DFT results

When AgCuCl6 [P312] is calculated with hybrid DFT (HSE06), the calculated energy gap is 0.00 eV.